tetragonal LiCa2SbO (P4/mmm) by r²SCAN => electron effective mass m* 0.16 m₀
W3Nb (Pmm2) by GGA-PBEsol (remark: doubtful) => density of electronic states g(E) within roughly 0.2 eV on either side of the Fermi level 0.705 states/eV per atom
tetragonal LaRu2GeP (I4mm), +2% biaxial strain in the (001) plane by HSE => density of electronic states g(E) within roughly 0.2 eV on either side of the Fermi level 0.315 states/eV per atom, energy relative to the unstrained structure 14.05 meV/atom, average in-plane stress (σxx + σyy)/2 (tensile > 0) 6.366 GPa
monoclinic SrCu2GeS2Se2 (C2) by r2SCAN+rVV10 => electron effective mass m* 0.42 m₀
orthorhombic CsKCaBrI3 (Imm2) by TPSS => volume 47.9 Å^3/atom
trigonal Ag3AuSn2 (P-3m1) by GGA-PBEsol => volume 19.4 Å^3/atom
tetragonal Rh4Ni (I4/m), at 5 GPa by r²SCAN => density of electronic states g(E) within roughly 0.2 eV on either side of the Fermi level 1.417 states/eV per atom
orthorhombic InGa3Al2N6 (Pmm2) by DD-r2SCANH => calculated band gap 3.22 eV
orthorhombic CdHg3ZnSe5 (Imm2) by GGA-PBEsol => ΔEf -0.36 eV per atom
rhombohedral Ge5SSe2Te2 (R3m) by HSE => electron effective mass m* 0.12 m₀
GaAl3PSb3 (Cm) by GGA-PBEsol (remark: without LO-TO splitting) => maximum zone-center phonon frequency (no LO-TO splitting) 403 cm⁻¹
trigonal YInGa (P3m1) by GGA-PBEsol => ΔEf -0.55 eV per atom
Ba3LaO4 (C2/m) by HISS => lowest ω_opt(Γ) (< 0 if imaginary) 79.67 cm⁻¹
GaAl2As3 (P3m1), +2% biaxial strain in the (10-10) plane by HLE16 => calculated Eg^dir 1.163 eV
cubic Cu5Al (F-43m) by r²SCAN => mass density 7.648 g cm⁻³, mean nearest-neighbour distance 2.501 Å, cell parameter a 6.690 Å, mean distance between the aluminum site and the 16 closest atoms 2.804 Å
Cs2KIrH6 (Fm-3m) by LDA (remark: doubtful) => electron effective mass m* 0.85 m₀